{"formula": "CuBr (copper(I) bromide)", "case": "two-dimensional crystal, in the unit cell of CuI", "xc": "GGA-PBEsol", "ionization potential [eV]": 5.20}